DFT results

Crystal	Case	Theory	Remark	Result
indium gallium oxide (amorphous, 3 In per 1 Ga)	O atom (bonded to 3 In; 2.68 Å from the defect) at interstitial H (charge -1; as H on metal; nearest metals In at 1.8 Å, In at 2.1 Å, In at 2.3 Å, In at 2.8 Å and In at 3.5 Å)	LAK on r²SCAN geometries	such values missed their lab check; a learned potential made the glass; usually not the lowest form at this charge; the sign means little, as η is near 1	oxygen-17 quadrupolar coupling C_Q -1.81 MHz
gallium zinc oxide (amorphous, 1 Ga per 2 Zn)	O atom (bonded to 1 Ga and 2 Zn; 2.66 Å from the defect) at an O vacancy holding one H (charge +1; as H on metal; the missing O was bonded to 2 Ga and 1 Zn; nearest metals Ga at 2.1 Å, Zn at 2.3 Å, Ga at 2.4 Å, Ga at 3.0 Å and Zn at 3.2 Å)	HSE06 on r²SCAN geometries	such values missed their lab check; a learned potential made the glass; includes a lasting rearrangement of the glass	oxygen-17 quadrupolar coupling C_Q 5.26 MHz
amorphous In-Ga-Zn-O (In:Ga:Zn = 2:1:3)	O atom (bonded to 1 In and 2 Ga; 2.53 Å from the defect) at interstitial H (charge -1; as H on metal; nearest metals Zn at 1.7 Å, Ga at 1.8 Å, In at 2.6 Å, Ga at 3.0 Å and Zn at 3.0 Å)	r2SCAN	such values missed their lab check; a learned potential made the glass; usually not the lowest form at this charge	oxygen-17 quadrupolar coupling C_Q 4.45 MHz; EFG asymmetry parameter η 0.15
gallium zinc oxide (amorphous, 5 Ga per 1 Zn)	O atom (bonded to 3 Ga; 3.32 Å from the defect) at an O vacancy (charge 0; the missing O was bonded to 3 Ga; nearest metals Ga at 1.3 Å, Ga at 1.4 Å, Ga at 3.0 Å, Ga at 3.2 Å and Ga at 3.5 Å)	r2SCAN	such values missed their lab check; a learned potential made the glass; includes a lasting rearrangement of the glass	oxygen-17 quadrupolar coupling C_Q 4.86 MHz; EFG asymmetry parameter η 0.73
amorphous In-Ga-Zn oxide (In:Ga:Zn = 10:1:1)	O atom (bonded to 4 In at 2.15 to 2.24 Å), defect-free, quenched sample 7	r2SCAN	such values missed their lab check; a learned potential made the glass	oxygen-17 quadrupolar coupling C_Q 1.43 MHz; EFG asymmetry parameter η 0.64
amorphous In-Ga-Zn-O (In:Ga:Zn = 1:3:2)	O atom (neighbours Ga at 1.80 Å (which has 4 O), Ga at 1.86 Å (4 O), Zn at 2.05 Å (5 O); 3.01 Å from the defect) at an O vacancy (charge 0; the missing O was bonded to 1 In and 2 Ga; nearest metals Ga at 1.8 Å, In at 1.8 Å, Ga at 2.8 Å, Ga at 3.3 Å and Zn at 3.3 Å)	LAK on r²SCAN geometries	such values missed their lab check; a learned potential made the glass	oxygen-17 quadrupolar coupling C_Q -3.99 MHz; EFG asymmetry parameter η 0.79
indium zinc oxide (amorphous, 1 In per 2 Zn)	O atom (neighbours Zn at 1.93 Å (which has 3 O), Zn at 2.01 Å (4 O), In at 2.18 Å (6 O), In at 2.20 Å (5 O); 2.59 Å from the defect) at an O vacancy (charge +2; the missing O was bonded to 3 In and 1 Zn; nearest metals In at 2.2 Å, Zn at 2.2 Å, In at 2.5 Å, In at 2.5 Å and Zn at 3.2 Å)	r2SCAN	such values missed their lab check; a learned potential made the glass; includes a lasting rearrangement of the glass	oxygen-17 quadrupolar coupling C_Q 3.33 MHz; EFG asymmetry parameter η 0.47
amorphous In-Ga-Zn-O (In:Ga:Zn = 5:1:6)	O atom (bonded to 2 In and 2 Zn; 2.89 Å from the defect) at interstitial H (charge +1; as a hydroxyl; nearest metals Zn at 2.4 Å, Zn at 2.4 Å, In at 2.6 Å, Ga at 2.7 Å and In at 2.9 Å)	r2SCAN	such values missed their lab check; a learned potential made the glass	oxygen-17 quadrupolar coupling C_Q 3.22 MHz; EFG asymmetry parameter η 0.86
gallium zinc oxide (amorphous, 1 Ga per 5 Zn)	O atom (bonded to 1 Ga and 3 Zn; 2.73 Å from the defect) at an O vacancy (charge 0; the missing O was bonded to 1 Ga and 2 Zn; nearest metals Zn at 1.6 Å, Zn at 1.6 Å, Ga at 2.4 Å, Zn at 2.7 Å and Zn at 2.8 Å)	r2SCAN	such values missed their lab check; a learned potential made the glass	oxygen-17 quadrupolar coupling C_Q -2.95 MHz; EFG asymmetry parameter η 0.22
gallium zinc oxide (amorphous, 2 Ga per 1 Zn)	O atom (bonded to 2 Ga and 1 Zn; 2.97 Å from the defect) at interstitial H (charge -1; as a hydroxyl; nearest metals Zn at 2.2 Å, Zn at 2.5 Å, Ga at 2.5 Å, Ga at 2.7 Å and Ga at 2.7 Å)	r2SCAN	such values missed their lab check; a learned potential made the glass; the structure isn't a minimum in HSE06; metals trap two of the electrons; includes a lasting rearrangement of the glass	oxygen-17 quadrupolar coupling C_Q 5.41 MHz; EFG asymmetry parameter η 0.54
amorphous In-Ga-Zn-O (In:Ga:Zn = 2:1:1)	O atom (bonded to 2 In and 1 Ga; 2.51 Å from the defect) at an O vacancy holding two H (charge 0; as two H on metals; the missing O was bonded to 1 In, 2 Ga and 1 Zn; nearest metals Ga at 1.7 Å, Zn at 1.8 Å, In at 2.2 Å, Ga at 3.1 Å and In at 3.7 Å)	HSE06 on r²SCAN geometries	such values missed their lab check; a learned potential made the glass; the sign means little, as η is near 1	oxygen-17 quadrupolar coupling C_Q 4.71 MHz
amorphous In-Ga-Zn-O (In:Ga:Zn = 3:2:1)	O atom (bonded to 2 Ga and 1 Zn; 3.29 Å from the defect) at an O vacancy holding one H (charge +1; as H on metal; the missing O was bonded to 2 In, 1 Ga and 1 Zn; nearest metals Ga at 1.8 Å, Zn at 2.1 Å, In at 2.2 Å, In at 2.5 Å and In at 3.4 Å)	HSE06 on r²SCAN geometries	such values missed their lab check; a learned potential made the glass	oxygen-17 quadrupolar coupling C_Q 5.78 MHz